TaSn₃S₇Se (space group #156), neutral Se-on-Sn antisite defect (site 3 of 3), pure-element reservoirs, 36-atom supercell by HSE06+D3(BJ) (remark: doubtful: it includes the strain energy of another functional's geometry) → defect formation enthalpy ΔH_f 2.78 eV
AgZn₅ (space group #189), neutral interstitial B atom, supercell of 36 atoms, under zinc-rich conditions by GGA-PBEsol (remark: doubtful) → defect formation enthalpy ΔH_f 2.77 eV
La₆SnGe (space group #123), neutral missing La atom (next to 8 La and 4 Sn), pure-element reservoirs, 32-atom supercell by mBEEF (remark: doubtful: it includes the strain energy of another functional's geometry) → defect formation enthalpy ΔH_f 1.33 eV
La₂PdCu₃As₄ (space group #115), neutral Pd-on-Cu antisite defect (5-fold site), pure-element reservoirs, 30-atom supercell by GGA-PBEsol → defect formation enthalpy ΔH_f -0.65 eV
Sr₃Ca₃As₄P₂ (space group #189), neutral P-on-As antisite defect, pure-element reservoirs, 36-atom supercell by r²SCAN → defect formation enthalpy ΔH_f 0.06 eV
Mg4Zn3 (space group R-3), neutral Zn vacancy, 28-atom cell, Zn-rich by GGA-PBEsol → defect formation enthalpy ΔH_f 0.38 eV
SrCuNiF₆ (space group #5), neutral missing F atom (site 3 of 3), pure-element reservoirs, 27-atom supercell by HSE (remark: doubtful: it includes the strain energy of another functional's geometry) → defect formation enthalpy ΔH_f 5.05 eV
Zr₃Co₈Ni (space group #8), neutral missing Zr atom (next to 12 Co and 4 Zr), pure-element reservoirs, 36-atom supercell by HSE (remark: doubtful: it includes the strain energy of another functional's geometry) → defect formation enthalpy ΔH_f 1.01 eV
zeta-vanadium pentoxide (space group #12), neutral interstitial H atom, supercell of 42 atoms, under oxygen-rich conditions by HSE (remark: doubtful: it includes the strain energy of another functional's geometry) → defect formation enthalpy ΔH_f -1.04 eV
Sr₇Au₃ (space group #186), neutral missing Sr atom (site 3 of 3), supercell of 40 atoms, under strontium-rich conditions by mBEEF (remark: doubtful: it includes the strain energy of another functional's geometry) → defect formation enthalpy ΔH_f 1.01 eV
YSc₄AlN₆ (space group #25), neutral missing Y atom, pure-element reservoirs, 48-atom supercell by PET-OMat-S (machine-learned potential) → defect formation enthalpy ΔH_f 7.90 eV
Ag2TeS2Se (space group Cc), neutral S-on-Se antisite, 48-atom cell, from the pure elements by r2SCAN+SOC (remark: doubtful: it includes the strain energy of another functional's geometry) → defect formation enthalpy ΔH_f -0.03 eV
La4RhO7 (space group C2/m), neutral O vacancy (site 3 of 4), 36-atom cell, from the pure elements by r²SCAN → defect formation enthalpy ΔH_f 3.08 eV
Sc₂VRh₅B₂ (space group #127), neutral missing Rh atom (4-fold site), pure-element reservoirs, 40-atom supercell by DFT-LDA (remark: doubtful: it includes the strain energy of another functional's geometry) → defect formation enthalpy ΔH_f 2.91 eV
Ca3Cu2Zn2Sb4 (space group P-3m1), neutral Zn-on-Cu antisite, 44-atom cell, from the pure elements by r2SCAN+D3(BJ) → defect formation enthalpy ΔH_f 0.58 eV
Cu2HgBr3I (space group Cm), neutral Br vacancy (site 1 of 2), 35-atom cell, from the pure elements by HSE (remark: doubtful: it includes the strain energy of another functional's geometry) → defect formation enthalpy ΔH_f 2.45 eV